DFT results

crystal  symmetry  system  functional  result
In₃GaP₃Sb  Cm  under uniaxial strain of -1.5% in the [010] direction  vdW-DF-cx  calculated band gap 0.00 eV
Ba3LaTa4Ir4  I4mm  -  r²SCAN  calculated band gap 0.00 eV
GeSnO₃  R3m  -  RPA@r²SCAN  heat of formation -1.48 eV per atom
Hf₆CO₂  P3̄1m  -  HSE06  calculated band gap 0.00 eV